DFT results

| Compound | Space group | Case | Functional | Remark | Smallest-magnitude principal value of the ¹⁷⁷Hf hyperfine tensor [MHz] | ¹⁷⁷Hf HFC principal value Aii (second largest in magnitude) [MHz] | ¹⁷⁷Hf principal hyperfine coupling constant (largest in magnitude) [MHz] |
|---|---|---|---|---|---|---|---|
| o-hafnium oxide | Pca2_1, No. 29 | Ti–Y complex (Ti_Hf–Y_Hf), charge 0, spin 1/2, about C1 symmetry, nucleus: Hf with 7 O at 2.03 to 2.25 Å, 2.25 Å from the atom with the most spin | HSE06 | hardly checked against measurements for such a metal; a lower, rearranged state exists; the electron may be partly the host's own; the isotropic part lacks core polarization | -9.50 | -10.0 | -10.4 |